Q: What does r2SCAN+SOC give for MgPb$_{2}$S$_{5}$Sn$_{2}$(11$\bar{2}$0) in R3m, rhombohedral (film 4.0 angstroms in thickness) (remark: doubtful: it includes the strain energy of another functional's geometry)?
A: The surface energy is 0.11 J/m².

Task: estimate the EAM (force field) result for Cu$_{8}$Ti(110) in I4/mmm, tetragonal (film 10.9 angstroms in thickness).
Answer: surface energy 1.48 J/m²

Task: estimate the r2SCAN+D3(BJ) result for the (100) surface of Cd3Hg2Te5 in Imm2 (6.9 Å film) (remark: doubtful: it includes the strain energy of another functional's geometry).
Answer: surface energy 0.34 J/m²

Task: estimate the r2SCAN result for AuBa$_{2}$Cu(110) in Fm$\bar{3}$m, cubic (film 5.5 angstroms in thickness).
Answer: surface energy 0.42 J/m²